Calculated properties

PBEsol predicts that AlCuCr (space group P4/nmm) has a bulk modulus B$_0$ of 173 GPa.
PBEsol gives Cu$_5$AuPt$_2$ (space group I4/mmm) a N(E) within ~0.4 eV of E$_F$ of 0.436 states/eV per atom.